Simulation summary

Formula  Case  Functional  Remark  Result
amorphous SiO2 with 4.1 OH per nm²  reaction O-H* + Si(nPr)(OMe)3 → O-Si(OMe)3* + C3H8 (first ligand exchange), 1.45 nm² cell  transition-state theory on ωB97M-V//r2SCAN+rVV10 with a CCSD(T) cluster correction  r2SCAN+rVV10 missed its lab check on barriers; one patch of a glass that a learned potential made  log10 of the rate constant of crossing the barrier in s⁻¹ (from the adsorbed state, 100 °C) -18.2; log10 of the rate constant of crossing the barrier in s⁻¹ (from the adsorbed state, 200 °C) -11.7; log10 of the rate constant of crossing the barrier in s⁻¹ (from the adsorbed state, 300 °C) -7.4; log10 of the rate constant of crossing the barrier in s⁻¹ (from the adsorbed state, 400 °C) -4.4
bare α-Al2O3(0001)  ordered monolayer of the thiol C12H23F3S (R-SH → RS* + H*, R = 12,12,12-trifluorododecyl, H* on a surface anion)  optB88-vdW on rev-vdW-DF2 geometries  not checked against measurements; a small difference, which magnifies errors; at one density or more, includes a rearrangement of the surface; at one density or more, a surface atom has sunk, which raises the work function, and another form may be as low  reaction energy per added molecule (on going from 3.41 to 3.83 per nm², negative if favourable) -2.1 eV
NH2/NH-terminated amorphous Si3N4 (4.3 NH2/nm², 4.3 NH/nm²)  bis(cyclopentadienyl)ruthenium adsorbed on a full inhibitor layer of acetic acid (bound by AcOH + NH2* → C2H3O2* + NH3; 4.3 per nm²), less one molecule per cell,, 1.16 nm² supercell  r2SCAN+rVV10  not checked against measurements; one patch of a glass that a learned potential made; the slab has a lower form  molecular adsorption energy (negative if bound) -0.85 eV
an extra Li atom in porous organosilicate glass (SiCOH) with two methyl groups to three Si  mean over cells' lowest sites  DD-PBE0 on r2SCAN geometries  not checked against measurements; the glass is a bond-switching model  transition level above valence band (+1/0) 8.42 eV